{"formula": "Tl₃LaY₂Se₆", "sg": "C2/m", "xc": "r2SCAN+rVV10", "field gradient Vzz (La) [×10²¹ V/m²]": 4.08, "field gradient's asymmetry (La)": 0.28, "quadrupole coupling size (La) [MHz]": 20.3, "highest NQR line (La) [MHz]": 4.32, "field gradient Vzz (Y) [×10²¹ V/m²]": 0.76, "field gradient's asymmetry (Y)": 0.38}
{"formula": "Ti₂VCo", "sg": "P4/mmm", "xc": "r²SCAN", "net moment [μB per atom]": 0.0}
{"formula": "YGaAl₄", "sg": "Immm", "xc": "r²SCAN", "absorption of a small sphere in water (400 to 700 nm) [μm²/μm³]": 7.9, "absorption of a small sphere in water (700 to 1350 nm) [μm²/μm³]": 2.7}
{"formula": "In3SbSe2", "sg": "I4/mmm", "xc": "r2SCAN+rVV10", "shear modulus [GPa]": 28.9, "Young's modulus [GPa]": 74.8, "Poisson ratio": 0.29, "density [g/cm³]": 6.73, "hydrostatic bulk modulus [GPa]": 59.8, "universal anisotropy index": 0.67}